DFT results

[MACE-MPA-0+D3(BJ) (machine-learned potential)] ordered Mg₀.₅Zn₀.₅O (space group P3m1): atomic volume = 9.7 Å³ per atom